Simulation summary

Within r²SCAN+rVV10, Rb2AgSbCl6 in Fm-3m is found to have an effective hole mass m_h* along the direction of largest mass of 0.40 m₀, an energy separation between the highest and second-highest valence bands at the VBM k-point of 1.31 eV, a minimum energy separation to the next conduction band for states near the CBM of 1.90 eV, a minimum VB1–VB2 splitting over states near the VBM of 1.21 eV, a heaviest directional mass among electrons and holes of 0.40 m₀ and a greater of the density-of-states masses m_de and m_dh of 1.07 m₀.

YAgS₂ in R-3m, #166 was studied in r2SCAN, where its effective hole mass m_h* along the direction of largest mass equals 0.76 m₀, its energy separation between the highest and second-highest valence bands at the VBM k-point equals 0.39 eV, its minimum vertical separation between the two lowest conduction bands near the CBM equals 1.28 eV, its minimum VB1–VB2 splitting over states near the VBM equals 0.00 eV, its splitting between the spin-up and spin-down conduction band minima equals 0.00 eV and its depth of the highest opposite-spin valence state below the valence band maximum equals 0.00 eV.